First-principles data

Within ωB97M-V/C-PCM//B3LYP-D4, the aqueous oxidation of the Si-P bond of Si(OH)3-PH2 (a cluster model of phosphorus-doped silicon) by H2O2 (explicit solvation by 3 extra waters, 1 molar etchant, oxidation in more than one elementary step) (remark: this method missed its lab check; a lower path may exist) is found to have a Gibbs energy barrier at 25 °C (largest rise from the reactants or any minimum reached first) of 115.8 kJ/mol and a log10 of the Eyring rate per bond in s⁻¹ (25 °C, 1 mol/L of etchant) of -7.5.